Computed values

| compound | symmetry | case | functional | remark | result |
|---|---|---|---|---|---|
| alpha′-Ag3In | - | - | DFT (PBEsol) | - | heat of formation -0.05 eV atom⁻¹ |
| Ba2MnNiO6 | P4/mmm | +0.5% uniaxial strain along [110] | revPBE | - | magnetization M 0.40 μB per atom |
| tetragonal TiV2As | I4/mcm | - | DFT (PBE) | - | magnetization M 0.00 μB per atom |
| monoclinic SnWO5 | Pm | uniaxial [100] strain of +2.4% | SevenNet-0 (machine-learned potential) | - | strain energy per atom 4.080 meV per atom; uniaxial stress σ (positive in tension) 3.613 GPa |
| trigonal ordered In0.5Ga0.5AlO3 | P-3m1 | - | SCAN | - | average volume per atom 10.1 Å³/atom |
| orthorhombic Mg3PAs | Pmm2 | biaxially strained by +2% in the (001) plane | DFT (PBEsol) | - | theoretical minimum vertical band gap 1.025 eV |
| ScInAl2O6 | R3 | -3% biaxial strain in the (0001) plane | DFT (PBEsol) | - | effective mass of electrons 0.44 mₑ |
| monoclinic ordered InGa0.5Al0.5O3 | Cm | - | DFT-LDA | doubtful: it includes the strain energy of another functional's geometry | heat of formation -2.21 eV atom⁻¹ |
| orthorhombic ZrNb2TaSi8 | C222 | - | DFT (PBE) | - | heat of formation -0.51 eV atom⁻¹ |
| rhombohedral ordered CdS0.2Se0.4Te0.4 | R3m | - | DFT (PBE) | - | lattice constant a 4.465 Å; c-axis length 54.74 Å; density ρ 5.308 g/cm³; mean nearest-neighbor separation 2.688 Å; minimum first-shell coordination distance d_min of Se 2.676 Å; maximum first-shell bond length around selenium 2.714 Å |
| SnGe6Pb | Pm | -1% biaxial strain in the (100) plane | DFT (PBE) | - | lattice constant a 7.429 Å; b-axis lattice constant 4.225 Å; c-axis length 7.377 Å; density ρ 5.784 g/cm³; mean nearest-neighbor separation 2.545 Å; minimum first-shell coordination distance d_min of Pb 2.684 Å |
| tetragonal Hf2ZrCN2 | I4/mmm | biaxially strained by -2.4% in the (001) plane | WC | - | DOS within ~0.2 eV of EF 0.228 states/eV per atom |